r2SCAN meta-GGA run on F₆InScZn (space group P312) finished: rms thermal displacement of F atoms parallel to c at 298 K = 0.186 angstrom, rms displacement of F perpendicular to c at 298 K = 0.162 angstrom
r²SCAN+rVV10 run on ordered AuTe₀.₅S₀.₅ (space group Cm) finished: rms displacement u_rms of Au along [100] at T = 298 K = 0.131 angstrom, rms displacement of Au along the b axis at 298 K = 0.125 angstrom, rms thermal displacement of Au atoms parallel to c at 298 K = 0.104 angstrom, rms displacement u_rms of Te along [100] at T = 298 K = 0.117 angstrom, rms displacement of Te along the b axis at 298 K = 0.105 angstrom, rms thermal displacement of Te atoms parallel to c at 298 K = 0.107 angstrom
r2SCAN meta-GGA run on BiCsNb₂O₇ (space group Pmc2₁) finished: rms displacement u_rms of Nb along [100] at T = 298 K = 0.077 angstrom, rms displacement of Nb along the b axis at 298 K = 0.066 angstrom, rms thermal displacement of Nb atoms parallel to c at 298 K = 0.066 angstrom, rms displacement u_rms of O along [100] at T = 298 K = 0.102 angstrom, rms displacement of O along the b axis at 298 K = 0.097 angstrom, rms thermal displacement of O atoms parallel to c at 298 K = 0.098 angstrom
r2SCAN meta-GGA run on Mg4CdS5 (space group I-4m2) finished: rms thermal displacement of Mg atoms parallel to c at 298 K = 0.118 angstrom, rms displacement of Mg perpendicular to c at 298 K = 0.112 angstrom, rms thermal displacement of Cd atoms parallel to c at 298 K = 0.128 angstrom, rms displacement of Cd perpendicular to c at 298 K = 0.125 angstrom, rms thermal displacement of S atoms parallel to c at 298 K = 0.112 angstrom, rms displacement of S perpendicular to c at 298 K = 0.107 angstrom
r²SCAN+rVV10 run on β-Ge₂Hg₃K₂S₈ finished: rms displacement u_rms of K along [100] at T = 298 K = 0.156 angstrom, rms displacement of K along the b axis at 298 K = 0.161 angstrom, rms thermal displacement of K atoms parallel to c at 298 K = 0.154 angstrom, rms displacement u_rms of Hg along [100] at T = 298 K = 0.149 angstrom, rms displacement of Hg along the b axis at 298 K = 0.176 angstrom, rms thermal displacement of Hg atoms parallel to c at 298 K = 0.134 angstrom
r2SCAN meta-GGA run on ordered AlAs₀.₅P₀.₅ (space group P-4m2) finished: rms thermal displacement of Al atoms parallel to c at 298 K = 0.086 angstrom, rms displacement of Al perpendicular to c at 298 K = 0.086 angstrom, rms thermal displacement of As atoms parallel to c at 298 K = 0.080 angstrom, rms displacement of As perpendicular to c at 298 K = 0.081 angstrom, rms thermal displacement of P atoms parallel to c at 298 K = 0.081 angstrom, rms displacement of P perpendicular to c at 298 K = 0.080 angstrom
r²SCAN+rVV10 run on BiSb₃Te₆ (space group Cm) finished: rms displacement u_rms of Bi along [100] at T = 298 K = 0.135 angstrom, rms displacement of Bi along the b axis at 298 K = 0.107 angstrom, rms thermal displacement of Bi atoms parallel to c at 298 K = 0.120 angstrom, rms displacement u_rms of Sb along [100] at T = 298 K = 0.144 angstrom, rms displacement of Sb along the b axis at 298 K = 0.113 angstrom, rms thermal displacement of Sb atoms parallel to c at 298 K = 0.121 angstrom
r²SCAN+rVV10 run on B₂CuF₈ (space group C2/m) finished: rms displacement u_rms of F along [100] at T = 298 K = 0.151 angstrom, rms displacement of F along the b axis at 298 K = 0.182 angstrom, rms thermal displacement of F atoms parallel to c at 298 K = 0.152 angstrom
r²SCAN+U run on Bi2NiGeO6 (space group R3) finished: rms thermal displacement of O atoms parallel to c at 298 K = 0.082 angstrom, rms displacement of O perpendicular to c at 298 K = 0.084 angstrom
r²SCAN+rVV10 run on AlBa₂SbSe₅ (space group Cmc2₁) finished: rms displacement u_rms of Sb along [100] at T = 298 K = 0.135 angstrom, rms displacement of Sb along the b axis at 298 K = 0.111 angstrom, rms thermal displacement of Sb atoms parallel to c at 298 K = 0.141 angstrom, rms displacement u_rms of Se along [100] at T = 298 K = 0.109 angstrom, rms displacement of Se along the b axis at 298 K = 0.116 angstrom, rms thermal displacement of Se atoms parallel to c at 298 K = 0.116 angstrom
r²SCAN+U+rVV10 run on Mn₃O₈Pd (space group R-3m) finished: rms thermal displacement of Mn atoms parallel to c at 298 K = 0.087 angstrom, rms displacement of Mn perpendicular to c at 298 K = 0.054 angstrom, rms thermal displacement of Pd atoms parallel to c at 298 K = 0.081 angstrom, rms displacement of Pd perpendicular to c at 298 K = 0.051 angstrom, rms thermal displacement of O atoms parallel to c at 298 K = 0.087 angstrom, rms displacement of O perpendicular to c at 298 K = 0.069 angstrom
r2SCAN meta-GGA run on As₃O₉Sc (space group Cc) finished: rms displacement u_rms of O along [100] at T = 298 K = 0.114 angstrom, rms displacement of O along the b axis at 298 K = 0.123 angstrom, rms thermal displacement of O atoms parallel to c at 298 K = 0.119 angstrom
r²SCAN+U run on FeNa₄O₆Pt (space group C2) finished: rms displacement u_rms of Pt along [100] at T = 298 K = 0.054 angstrom, rms displacement of Pt along the b axis at 298 K = 0.054 angstrom, rms thermal displacement of Pt atoms parallel to c at 298 K = 0.060 angstrom, rms displacement u_rms of O along [100] at T = 298 K = 0.077 angstrom, rms displacement of O along the b axis at 298 K = 0.077 angstrom, rms thermal displacement of O atoms parallel to c at 298 K = 0.078 angstrom
r2SCAN meta-GGA run on Ga₂GeLi₂S₆ (space group Fdd2) finished: rms displacement u_rms of Li along [100] at T = 298 K = 0.202 angstrom, rms displacement of Li along the b axis at 298 K = 0.226 angstrom, rms thermal displacement of Li atoms parallel to c at 298 K = 0.195 angstrom, rms displacement u_rms of Ga along [100] at T = 298 K = 0.100 angstrom, rms displacement of Ga along the b axis at 298 K = 0.113 angstrom, rms thermal displacement of Ga atoms parallel to c at 298 K = 0.118 angstrom
r²SCAN+rVV10 run on MgHg2Se2S (space group Cmc21) finished: rms displacement u_rms of Se along [100] at T = 298 K = 0.138 angstrom, rms displacement of Se along the b axis at 298 K = 0.149 angstrom, rms thermal displacement of Se atoms parallel to c at 298 K = 0.153 angstrom, rms displacement u_rms of S along [100] at T = 298 K = 0.146 angstrom, rms displacement of S along the b axis at 298 K = 0.125 angstrom, rms thermal displacement of S atoms parallel to c at 298 K = 0.120 angstrom
r2SCAN meta-GGA run on AlCa₂MnSe₅ (space group Cmc2₁) finished: rms displacement u_rms of Ca along [100] at T = 298 K = 0.100 angstrom, rms displacement of Ca along the b axis at 298 K = 0.132 angstrom, rms thermal displacement of Ca atoms parallel to c at 298 K = 0.133 angstrom, rms displacement u_rms of Mn along [100] at T = 298 K = 0.103 angstrom, rms displacement of Mn along the b axis at 298 K = 0.133 angstrom, rms thermal displacement of Mn atoms parallel to c at 298 K = 0.112 angstrom
r²SCAN+rVV10 run on AgAlGeSe₄ (space group I-4) finished: rms thermal displacement of Ag atoms parallel to c at 298 K = 0.153 angstrom, rms displacement of Ag perpendicular to c at 298 K = 0.160 angstrom, rms thermal displacement of Al atoms parallel to c at 298 K = 0.109 angstrom, rms displacement of Al perpendicular to c at 298 K = 0.108 angstrom, rms thermal displacement of Ge atoms parallel to c at 298 K = 0.100 angstrom, rms displacement of Ge perpendicular to c at 298 K = 0.111 angstrom
r²SCAN+rVV10 run on Cd₂Mg₂SeTe₃ (space group C2) finished: rms displacement u_rms of Mg along [100] at T = 298 K = 0.138 angstrom, rms displacement of Mg along the b axis at 298 K = 0.141 angstrom, rms thermal displacement of Mg atoms parallel to c at 298 K = 0.140 angstrom, rms displacement u_rms of Cd along [100] at T = 298 K = 0.151 angstrom, rms displacement of Cd along the b axis at 298 K = 0.151 angstrom, rms thermal displacement of Cd atoms parallel to c at 298 K = 0.152 angstrom
r²SCAN+U run on NiO₈P₂V (space group P2₁/m) finished: rms displacement u_rms of P along [100] at T = 298 K = 0.066 angstrom, rms displacement of P along the b axis at 298 K = 0.066 angstrom, rms thermal displacement of P atoms parallel to c at 298 K = 0.061 angstrom, rms displacement u_rms of O along [100] at T = 298 K = 0.079 angstrom, rms displacement of O along the b axis at 298 K = 0.084 angstrom, rms thermal displacement of O atoms parallel to c at 298 K = 0.079 angstrom
r2SCAN meta-GGA run on O₆Se₂Y (space group P2₁/c) finished: rms displacement u_rms of Y along [100] at T = 298 K = 0.073 angstrom, rms displacement of Y along the b axis at 298 K = 0.082 angstrom, rms thermal displacement of Y atoms parallel to c at 298 K = 0.087 angstrom, rms displacement u_rms of Se along [100] at T = 298 K = 0.090 angstrom, rms displacement of Se along the b axis at 298 K = 0.086 angstrom, rms thermal displacement of Se atoms parallel to c at 298 K = 0.092 angstrom
r²SCAN+rVV10 run on HgSSeZn (space group R3m) finished: rms thermal displacement of S atoms parallel to c at 298 K = 0.124 angstrom, rms displacement of S perpendicular to c at 298 K = 0.147 angstrom
r²SCAN+rVV10 run on CdSnAsP (space group R3m) finished: rms thermal displacement of P atoms parallel to c at 298 K = 0.122 angstrom, rms displacement of P perpendicular to c at 298 K = 0.128 angstrom
r²SCAN+rVV10 run on CH₃CsN₂O (space group P2₁2₁2₁) finished: rms displacement u_rms of H along [100] at T = 298 K = 0.183 angstrom, rms displacement of H along the b axis at 298 K = 0.207 angstrom, rms thermal displacement of H atoms parallel to c at 298 K = 0.186 angstrom
r²SCAN+rVV10 run on SrCl2·6H2O (space group P321) finished: rms thermal displacement of Cl atoms parallel to c at 298 K = 0.172 angstrom, rms displacement of Cl perpendicular to c at 298 K = 0.144 angstrom